DFT results

Task: estimate the r2SCAN+rVV10 with HSE06 band edges result for orthorhombic Cu3Al(001) on rhombohedral B(10-11) (remark: this method failed a lab check: a barrier's change between two metals on one substrate).
Answer: E_c − E_F at the interface 1.39 eV and E_F − E_v at the interface 0.67 eV